First-principles data

InAs (F-43m, #216), uniaxial tension along [111] superimposed on a constant hydrostatic tensile stress of 2 GPa, other stress components relaxed, stress and strain relative to the hydrostatic state by DFT-r2SCAN → volumetric strain at a tensile strain of 14.1% 10.9 %, volumetric strain at a tensile strain of 15% 11.8 %, volumetric strain at a tensile strain of 16.2% 13.2 %, volumetric strain at a tensile strain of 17.5% 14.6 %
HfO2 (Pca21), polar orthorhombic structure, axes b < c < a, in tension along [001], other stresses relaxed by DFT-r2SCAN → volumetric strain at a tensile strain of 9.4% 4.7 %, volumetric strain at a tensile strain of 9.7% 4.8 %, volumetric strain at a tensile strain of 10% 4.8 %
Al3Nb (I4/mmm, #139), tI8 D0₂₂, shear loading on (110) toward [1-10], all other stresses relaxed by DFT-r2SCAN (remark: past the first instability in r2SCAN) → shear-induced dilatation at 19.2% shear strain 1.0 %, shear-induced dilatation at 20.2% shear strain 1.1 %, shear-induced dilatation at 21% shear strain 1.2 %, shear-induced dilatation at 21.9% shear strain 1.2 %, shear-induced dilatation at 22.8% shear strain 1.3 %, shear-induced dilatation at 24.5% shear strain 1.5 %
W (Pm-3n), A15 structure, in shear on (001) along [110], other stresses relaxed by DFT-r2SCAN (remark: past the first instability in r2SCAN) → shear-induced dilatation at 28% shear strain 1.9 %
TiAl (P4/mmm), L10 structure, in uniaxial strain normal to (100), lateral lattice held by DFT-r2SCAN (remark: run without spin, though a magnetic state lies lower at the highest stress) → volumetric strain at a tensile strain of 1.2% 1.2 %, volumetric strain at a tensile strain of 3% 3.0 %, volumetric strain at a tensile strain of 6% 6.0 %, volumetric strain at a tensile strain of 9% 9.0 %, volumetric strain at a tensile strain of 12% 12.0 %, volumetric strain at a tensile strain of 15% 15.0 %
Sn5Cu6 (C2/c, #15), η′-phase structure, axes b < c < a, β = 98°, in shear on (110) along [-110], other stresses relaxed by DFT-r2SCAN → shear-induced dilatation at 19.2% shear strain 1.9 %, shear-induced dilatation at 21% shear strain 2.3 %, shear-induced dilatation at 24.5% shear strain 4.2 %
Ru (Fm-3m, #225), [111] compression with full transverse and shear relaxation by DFT-r2SCAN (remark: past the first instability in r2SCAN) → (V − V_0)/V_0 at 6% strain in compression -3.3 %, (V − V_0)/V_0 at 8% strain in compression -4.1 %, (V − V_0)/V_0 at 10% strain in compression -4.6 %, (V − V_0)/V_0 at 12% strain in compression -4.8 %, (V − V_0)/V_0 at 14% strain in compression -4.2 %, (V − V_0)/V_0 at 15% strain in compression -3.6 %
AlAs (F-43m, #216), (111)[11-2] shear with a fixed superimposed hydrostatic pressure of 4 GPa, other stresses relaxed to their hydrostatic values, stress and strain in excess of the hydrostatic preload by DFT-r2SCAN → shear-induced dilatation at 1.4% shear strain 0.0 %, shear-induced dilatation at 3.5% shear strain 0.0 %, shear-induced dilatation at 7% shear strain -0.2 %, shear-induced dilatation at 10.5% shear strain -0.4 %, shear-induced dilatation at 14% shear strain -0.7 %, shear-induced dilatation at 17.5% shear strain -1.1 %
Ga2O3 (C2/m), β-gallia-type structure, axes b < c < a, β = 104°, in compression along [001], other stresses relaxed by DFT-r2SCAN → (V − V_0)/V_0 at 0.8% strain in compression -0.3 %, (V − V_0)/V_0 at 2% strain in compression -0.7 %, (V − V_0)/V_0 at 4% strain in compression -1.6 %, (V − V_0)/V_0 at 6% strain in compression -2.6 %, (V − V_0)/V_0 at 8% strain in compression -3.6 %, (V − V_0)/V_0 at 10% strain in compression -4.7 %
ScAl3 (Pm-3m, #221), L12, balanced biaxial stretching of the (111) plane (equal strains), normal direction free to relax by DFT-r2SCAN → ΔV/V_0 at 0.8% biaxial strain 1.3 %, ΔV/V_0 at 2% biaxial strain 3.3 %, ΔV/V_0 at 4% biaxial strain 6.4 %, ΔV/V_0 at 6% biaxial strain 9.6 %, ΔV/V_0 at 8% biaxial strain 12.9 %, ΔV/V_0 at 10% biaxial strain 16.2 %
CoSi2 (Fm-3m), fluorite-type structure, under a constant hydrostatic tension of 2 GPa, in shear on (001) along [110], other stresses relaxed, stress and strain counted from the hydrostatic state by DFT-r2SCAN (remark: the structure may change to another form before the highest stress; past the first instability in r2SCAN) → shear-induced dilatation at 14.9% shear strain 0.8 %, shear-induced dilatation at 15.8% shear strain 1.0 %, shear-induced dilatation at 17.5% shear strain 1.1 %, shear-induced dilatation at 21% shear strain 1.5 %, shear-induced dilatation at 24.5% shear strain 2.1 %, shear-induced dilatation at 28% shear strain 2.8 %
ZnS (F-43m, #216), under [111] uniaxial tensile stress by DFT-r2SCAN → volumetric strain at a tensile strain of 13.8% 9.3 %, volumetric strain at a tensile strain of 15% 10.7 %, volumetric strain at a tensile strain of 17.5% 14.1 %
Si (Fd-3m), ordered alloy with Se on 1 of 16 Si sites, neutral Si15Se cell of symmetry R3m, in shear on (111) along [11-2], other stresses relaxed by DFT-r2SCAN (remark: the structure may change to another form before the highest stress; the cell distorts with no load, and only one orientation of that was followed; a metastable form, as the cell has a lower one with no load) → shear-induced dilatation at 33.2% shear strain -3.8 %, shear-induced dilatation at 36.8% shear strain -4.7 %, shear-induced dilatation at 37.6% shear strain -5.4 %, shear-induced dilatation at 38.5% shear strain -5.8 %, shear-induced dilatation at 39.4% shear strain -6.1 %, shear-induced dilatation at 40.2% shear strain -6.4 %
GaN (P6_3mc, #186), ordered In-for-Ga substitution (1 per 4 Ga sites), wurtzite phase, neutral P3m1 Ga3InN4 cell with complete (0001) layers of In, sheared on the (10-10) plane in the [-12-10] direction, remaining stresses relaxed to zero by DFT-r2SCAN → shear-induced dilatation at 21% shear strain -1.2 %, shear-induced dilatation at 24.5% shear strain -1.8 %, shear-induced dilatation at 28% shear strain -2.6 %, shear-induced dilatation at 29.8% shear strain -3.1 %, shear-induced dilatation at 31.5% shear strain -3.6 %
VN (Fm-3m, #225), under [111] uniaxial tensile stress by DFT-r2SCAN (remark: in r2SCAN the structure is unstable, or nearly so, even before it's strained) → volumetric strain at a tensile strain of 45% 20.5 %, volumetric strain at a tensile strain of 47.5% 21.7 %, volumetric strain at a tensile strain of 50% 23.2 %, volumetric strain at a tensile strain of 52.5% 24.7 %, volumetric strain at a tensile strain of 55% 26.2 %, volumetric strain at a tensile strain of 57.5% 27.6 %
Hf (P6_3/mmc, #194), sheared along [-12-10] on (10-10), cell otherwise free to relax by DFT-r2SCAN → shear-induced dilatation at 12.2% shear strain 0.1 %, shear-induced dilatation at 14% shear strain 0.1 %
RuSi (Pm-3m, #221), uniaxial tension along [111] superimposed on a constant hydrostatic pressure of 8 GPa, other stress components relaxed, stress and strain relative to the hydrostatic state by DFT-r2SCAN (remark: past the first instability in r2SCAN) → volumetric strain at a tensile strain of 10% 3.8 %, volumetric strain at a tensile strain of 12.5% 4.8 %, volumetric strain at a tensile strain of 15% 5.9 %, volumetric strain at a tensile strain of 17.5% 6.8 %, volumetric strain at a tensile strain of 20% 7.8 %, volumetric strain at a tensile strain of 22.5% 8.8 %
Si2N2O (Cmc2_1, #36), sinoite structure, axes c < b < a, uniaxial tension along [001], other stresses relaxed by DFT-r2SCAN → volumetric strain at a tensile strain of 1% 0.8 %, volumetric strain at a tensile strain of 2.5% 1.9 %, volumetric strain at a tensile strain of 5% 3.9 %, volumetric strain at a tensile strain of 7.5% 5.7 %, volumetric strain at a tensile strain of 10% 7.5 %, volumetric strain at a tensile strain of 12.5% 9.4 %
GaSb (F-43m, #216), [111] compression with full transverse and shear relaxation by DFT-r2SCAN (remark: past the first instability in r2SCAN) → (V − V_0)/V_0 at 16% strain in compression -7.9 %, (V − V_0)/V_0 at 18% strain in compression -8.9 %, (V − V_0)/V_0 at 20% strain in compression -9.4 %
MgF2 (P42/mnm), rutile-type structure, in tension along [001], other stresses relaxed by DFT-r2SCAN (remark: past the first instability in r2SCAN) → volumetric strain at a tensile strain of 35% 18.9 %, volumetric strain at a tensile strain of 37.5% 20.7 %, volumetric strain at a tensile strain of 40% 22.3 %